DFT results

According to r2SCAN+U, SrMn(PO4)2 [P-1] has an average volume of strontium atoms by Bader partitioning of 17.0 Å³, an average volume of manganese atoms by Bader partitioning of 7.1 Å³, an average volume of phosphorus atoms by Bader partitioning of 2.9 Å³ and an average volume of oxygen atoms by Bader partitioning of 15.0 Å³.

According to r2SCAN+U, K3ZnNi2F9 [P4/mmm] has an average volume of potassium atoms by Bader partitioning of 17.3 Å³, an average volume of zinc atoms by Bader partitioning of 8.2 Å³, an average volume of nickel atoms by Bader partitioning of 8.6 Å³ and an average volume of fluorine atoms by Bader partitioning of 13.1 Å³.

According to DFT (r2SCAN), Nb12RuAu3 [Pmmm] has an average volume of niobium atoms by Bader partitioning of 15.9 Å³, an average volume of ruthenium atoms by Bader partitioning of 21.4 Å³ and an average volume of gold atoms by Bader partitioning of 22.8 Å³.

At the DFT (r2SCAN) level, Ni6Ge5 [C2/m] shows an average volume of nickel atoms by Bader partitioning of 11.3 Å³ and an average volume of germanium atoms by Bader partitioning of 14.3 Å³.